{"formula": "ZrSe2S", "sg": "P21/m", "xc": "r²SCAN+rVV10", "B0 [GPa]": 40}
{"formula": "hexagonal BaMnSi3O9", "sg": "P-6c2, #188", "xc": "r²SCAN+U", "closest Si–O contact distance [Å]": 1.61, "closest Mn–O contact distance [Å]": 1.88, "closest Ba–O contact distance [Å]": 2.76}
{"formula": "tetragonal Y2AuGa7", "sg": "P4mm, #99", "xc": "r2SCAN", "real part of the relative permittivity at 633 nm": -8.3, "imaginary part of the dielectric constant at a wavelength of 633 nm": 31}
{"formula": "monoclinic MnAsS4", "sg": "C2/m, #12", "xc": "r²SCAN+rVV10", "fractional change in magnetic moment per fractional change in volume": 0.34, "bulk modulus B [GPa]": 29.9}
{"formula": "orthorhombic VNiPt", "sg": "Imm2, #44", "xc": "r2SCAN", "closest V–Ni contact distance [Å]": 2.57, "closest Ni–Pt contact distance [Å]": 2.61}
{"formula": "triclinic RaMnP2O7", "sg": "P-1, #2", "xc": "r²SCAN+U", "atomic volume [A^3/atom]": 13.9}
{"formula": "Nb2Fe3Ga", "sg": "P63/mmc", "xc": "r2SCAN", "atomic volume [A^3/atom]": 13.9}
{"formula": "orthorhombic TaIrB3", "sg": "Cmcm, #63", "xc": "r2SCAN", "remark": "metallic, and in good metals electrons carry most of the heat", "bulk/shear modulus ratio": 2.06, "longitudinal sound velocity [km s⁻¹]": 6.19, "vt [km s⁻¹]": 3.36, "average sound velocity [km s⁻¹]": 3.75, "ΘD [K]": 527, "minimum lattice thermal conductivity κ_min [W/(m K)]": 1.6}